Simulation summary

Bi2Ni2LaMg (P-3m1)
functional: HSE06 hybrid DFT
ΔEf: -0.53 eV atom⁻¹

mercury sulfide (P3m1)
functional: DFT-LDA
remark: doubtful: it includes the strain energy of another functional's geometry
ΔEf: -0.23 eV atom⁻¹
observed: HgS (α, P3121): formation enthalpy = -58 kJ/mol

PtCo4Nb (F-43m)
functional: PET-OMat-S (machine-learned potential)
ΔEf: -0.22 eV atom⁻¹

C6F6 (P21/c)
functional: SCAN+rVV10
remark: doubtful: it includes the strain energy of another functional's geometry
ΔEf: -0.95 eV atom⁻¹

PbBaTe2 (P4/mmm)
functional: vdW-DF-C09
ΔEf: -1.13 eV atom⁻¹

NbVO4 (P21/m)
functional: AM05
remark: doubtful: it includes the strain energy of another functional's geometry
ΔEf: -2.45 eV atom⁻¹

Rh4FeSi2 (R-3m)
functional: PET-OMat-S (machine-learned potential)
ΔEf: -0.59 eV atom⁻¹

ZnAl5Ag12 (P-62m)
functional: DFT (PBEsol)
ΔEf: -0.12 eV atom⁻¹

sodium pyrosilicate (C2/m)
functional: r2SCAN meta-GGA
ΔEf: -2.30 eV atom⁻¹
observed: Na6Si2O7 (phase not stated): formation enthalpy = -3632 kJ/mol (298 K)

TaZr3Si2 (P-3m1)
functional: r2SCAN meta-GGA
ΔEf: -0.52 eV atom⁻¹

Cu4IrNb (F-43m)
functional: r2SCAN meta-GGA
ΔEf: -0.16 eV atom⁻¹

InAu2Sc3 (P4/mmm)
functional: r2SCAN meta-GGA
ΔEf: -0.77 eV atom⁻¹